Simulation summary

Crystal  Symmetry  Functional  Electrical resistivity along the a axis at room temperature [micro-ohm cm]  Resistivity parallel to c at room temperature [micro-ohm cm]
AlGa4Rh  #140  DFT-r2SCAN  77  38